At the DFT-PBEsol level, the band of the Si-H stretch of SiH bonded to two Si and Sn (one mode per cell) at the reacting site before the step H* + H* → H2(g) (at the two atoms of one dimer (Si-H and Sn-H)) on slab of Si(001) with an otherwise unterminated 2×1 surface (2.4 nm² per periodic cell) shows an average interatomic distance in the bonds that stretch of 1.507 angstrom.
According to r2SCAN+rVV10, the band of the antisymmetric N-H stretch of weakly hydrogen-bonded NH2 bonded to Si (2 modes per cell) at the reacting site after the step N-H* + SiPh(OMe)3 → N-SiPh(OMe)2* + MeOH on β-Si3N4(0001) with NH2 and NH coverages of 6.0 and 6.0 nm⁻² (1.5 nm² per periodic cell) (remark: the product may have lower forms) has an average interatomic distance in the bonds that stretch of 1.012 angstrom, a longitudinal Cartesian force constant between the bonded atoms of 41.7 eV/Å² and a hydrogen-bond length from H to N or O of 2.34 angstrom.